{"formula": "Mo2RhCo", "sg": "P4/mmm", "xc": "hybrid DFT (HSE06)", "formation energy [eV atom⁻¹]": 0.1}
{"formula": "SnPb4SeTe4", "sg": "I4/mmm", "xc": "PET-MAD-S 1.6 (machine-learned potential)", "formation energy [eV atom⁻¹]": -0.5}